Simulation summary

[r²SCAN] GaW₃ [Pm3̄n]: interband ε2 at 3 eV = 25, interband ε2 at 5 eV = 17
[r²SCAN] BaMgCuAs2 [I-4m2]: interband ε2 at 0.5 eV = 22, interband ε2 at 0.75 eV = 11, interband ε2 at 1 eV = 7.7, interband ε2 at 1.25 eV = 4.0, interband ε2 at 1.5 eV = 2.8, interband ε2 at 2 eV = 5.1
[r2SCAN+rVV10] In4Se3S2 [C2/m]: interband ε2 at 0.5 eV = 17, interband ε2 at 0.75 eV = 14, interband ε2 at 1 eV = 8.6, interband ε2 at 1.25 eV = 8.2, interband ε2 at 1.5 eV = 3.9, interband ε2 at 2 eV = 1.9
[r²SCAN] GaLi₂ [Cmcm]: interband ε2 at 3 eV = 12, interband ε2 at 5 eV = 5.0
[r²SCAN] Ag₅Ca₂Mg₅ [Pmmm]: interband ε2 at 3 eV = 3.5, interband ε2 at 5 eV = 3.4
[r²SCAN] CsNiS₃Ta [P2₁/m]: interband ε2 at 3 eV = 5.7, interband ε2 at 5 eV = 5.0
[r²SCAN] Ge₂RhRuSr [I4̄m2]: interband ε2 at 0.5 eV = 18, interband ε2 at 0.75 eV = 12, interband ε2 at 1 eV = 15, interband ε2 at 1.25 eV = 17, interband ε2 at 1.5 eV = 19, interband ε2 at 2 eV = 15
[r²SCAN] AgNiSe2 [P63/mmc]: interband ε2 at 3 eV = 8.6, interband ε2 at 5 eV = 5.7